DFT results

formula & symmetry & method & shear modulus [GPa] & Young's modulus [GPa] \\
\hline
Cu2AlBSe4 & I-4 & DFT (r2SCAN) & 40 & 104 \\
Sc$_5$GeTe$_4$ & R-3m & r²SCAN+rVV10 & 40 & 100 \\
Mg$_2$ZnO$_3$ & Immm & DFT (r2SCAN) & 111 & 274 \\
Rh$_2$Si & Pnma & DFT (r2SCAN) & 80 & 217 \\